Calculated properties

r2SCAN+rVV10 run on AlZn2CuTe4 (I-42m) finished: elastic constant C11 = 77.7 GPa, elastic constant C12 = 43.7 GPa, elastic constant C13 = 44.5 GPa, elastic constant C33 = 77.5 GPa, elastic constant C44 = 35.5 GPa, elastic constant C66 = 35.1 GPa
DFT-r2SCAN run on RhWTaTi (P4mm) finished: Re εr at 633 nm wavelength = -8.9, imaginary part of the dielectric constant at a wavelength of 633 nm = 36
r2SCAN+U run on Sr3CuFe2O9 (P-3m1) finished: elastic constant C11 = 276 GPa, elastic constant C12 = 97.7 GPa, elastic constant C13 = 88.1 GPa, elastic constant C33 = 287 GPa, elastic constant C44 = 80.4 GPa, elastic constant C14 = 10.7 GPa
DFT-r2SCAN run on Cu2AuAl (Pmmn) finished: R(450 nm) = 39 %, R(550 nm) = 67 %, R(633 nm) = 80 %, R(650 nm) = 81 %
DFT-r2SCAN run on Ca8Pt2Au3 (Cmmm) finished: imaginary part of the interband dielectric function at 3 eV = 3.7, imaginary part of the interband dielectric function at 5 eV = 4.3
r2SCAN+rVV10 shifted to the HSE06 gap run on HgLi2Br4 (I-4) finished: direct absorption edge (α = 1 μm⁻¹) = 3.62 eV, calculated offset of the absorption onset above the band gap = 0.02 eV, direct absorption edge (α = 10 μm⁻¹) = 4.11 eV, α_direct at λ = 589 nm = 0.00 per μm, ideal PCE at 0.5 μm absorber thickness (direct transitions only) = 0.8 %
DFT-r2SCAN run on Ru5Ir (Cm) finished: imaginary part of the interband dielectric function at 0.5 eV = 46, imaginary part of the interband dielectric function at 0.75 eV = 42, imaginary part of the interband dielectric function at 1 eV = 44, imaginary part of the interband dielectric function at 1.25 eV = 33, imaginary part of the interband dielectric function at 1.5 eV = 39, imaginary part of the interband dielectric function at 2 eV = 53
r2SCAN+rVV10 run on GaSb (R-3m) finished: Sb quadrupolar coupling constant CQ (absolute value) = 303 MHz, position of the highest-frequency peak in the antimony NQR spectrum = 90.8 MHz
DFT-r2SCAN run on Ag4Pd2La3 (C2/m) finished: ρλ along the worst axis = 24.5 ×10⁻¹⁶ Ω m²
DFT-r2SCAN run on CoCuS2 (R-3m) finished: in-plane (ab) electron effective mass = 0.56 m_e, electron effective mass along [001] = 0.45 m_e
DFT-r2SCAN run on Au2MgBa (R-3m) finished: formation energy from the elements = -0.71 eV per atom
DFT-r2SCAN run on Co2Mg9Y6 (Pnnm) finished: atomic volume = 24.7 Å3/atom
r2SCAN+rVV10 run on IrWTe4 (Cm), 193Ir Mössbauer spectrum finished: iridium isomer shift referenced to metallic iridium = -0.69 mm/s
DFT-r2SCAN run on GdGeSbO6 (P312) finished: opposite-spin valence band edge below the VBM = 0.02 eV, E_CBM(opposite spin) − E_CBM = 0.11 eV
DFT-r2SCAN run on NdLiOSe (P4/nmm) finished: formation energy from the elements = -2.61 eV per atom
r2SCAN+U run on TaCoFrO2F4 (C2) finished: energy offset ΔE to the next same-spin valence band = 0.00 eV